With r2SCAN meta-GGA, we obtain for S solute atom at an Ru lattice site near the I2 SF on (0001) of Ru in P6₃/mmc (remark: this method missed its lab check; a lower structure may be missing) a Δγ per 1% of sites (dilute random solution estimate) of -43.6 mJ/m².